First-principles data

Crystal  Space group  Functional  Result
Cs5V2Cl12  P-1  r2SCAN+U+rVV10  Bader partial charge averaged over Cs sites 0.88 e; Bader partial charge averaged over V sites 1.86 e; Bader partial charge averaged over Cl sites -0.67 e
Sr2TaMoO6  P2_1/c  r2SCAN+U  elastic stiffness C46 4.3 GPa